Computed values

Within r2SCAN, La1 Li3 in P4/mmm, no. 123 is found to have a volume of 28 Å³ per atom.